DFT results

Calculations on threefold-coordinated oxygen vacancy next to two Sn atoms in polar HfO₂ at Δμ(O) = −3 eV with VASP (PBEsol, Makov-Payne) yield a thermal depth of the first trapped electron of 2.64 eV, an optical trap depth of the first electron of 3.83 eV and a BE of 0.423 eV.